When Sc2SeTe2 [R-3m] is calculated with optB88-vdW, the bulk modulus is 32 GPa.
We ran MACE-MPA-0 (machine-learned potential) on Ca3RhCu [P21/m] (-0.8% biaxial strain in the (100) plane) and found that its energy relative to the unstrained cell is 0.556 meV/atom and its mean in-plane stress, positive in tension is -0.450 GPa.
When TiVCSi [P-3m1] (-2.4% uniaxial strain along [0001]) is calculated with PBEsol, the density of states within about 0.2 eV of the Fermi level is 0.421 states/eV per atom, the energy relative to the unstrained cell is 5.943 meV/atom and the uniaxial stress, positive in tension is -6.963 GPa.
When La₂Ag₃Au [Pmm2, No. 25] is calculated with vdW-DF-cx, the density of states within about 0.2 eV of the Fermi level is 0.860 states/eV per atom.